Computed values

rocksalt zirconium nitride(001) surface, 4.6 Å thick by PW91 => density of states within about 0.2 eV of the Fermi level 0.479 states/eV per atom
ordered Mg0.2Cd0.8Se(100) surface (I-4m2), 8.6 Å thick by PBE+D3(BJ) => electron affinity 3.94 eV
ordered Si0.5Ge2.5N4 (Pm) by DFT-PBEsol => lattice constant a 7.968 Å, lattice constant b 3.052 Å, lattice constant c 7.983 Å
m-zirconium dioxide(010) surface, 5.2 Å thick by HSE06@PBE => electron affinity 1.40 eV; vs experiment: ZrO2 (phase not stated): electron affinity = 2.4 eV
rubidium germanium chloride (RbGeCl3) (P2_1/m), (100) face, 21.9 Å thick by HSE06@PBE => electron affinity 1.80 eV
ordered In0.5Ga0.5P0.5Sb0.5(11-20) surface (P3m1), 6.3 Å thick by DFT-PBE => ionization energy 4.86 eV
NiW(110) surface (P4/mmm), 9.4 Å thick by DFT-PBEsol => mean distance to the nearest neighbour 2.545 Å, distance between the film's outermost nuclei 7.356 Å, shortest distance between two atoms 2.488 Å
GaAl2P3, (010)-cut slab, approximately 12 Å thick, {110} in cubic notation, with arsenic replacing the outermost phosphorus by DFT-PBEsol => calculated smallest direct gap 1.502 eV
MnP-type platinum monogermanide(010) surface (Pnma), 7.4 Å thick by revPBE => density of states within about 0.2 eV of the Fermi level 0.424 states/eV per atom
AlBP2 (P-4m2) by WC (remark: doubtful: the cell and its end members may not have kept one structure) => energy of mixing from BP and AlP in the F-43m structure 260.1 meV/atom
HfSn3O8 (P2/m) by HSE06@PBE => calculated band gap 3.38 eV
HfTaO4(101) surface (P4/mmm), 8.6 Å thick by DFT-PBEsol => work function 3.34 eV